Computed values

Calculations on Na2PtSe2 (Cmc2_1) with r²SCAN+rVV10 yield a highest principal lattice thermal conductivity (LTC) at room temperature from an r2SCAN phonon BTE calculation of 4.84 W/m·K.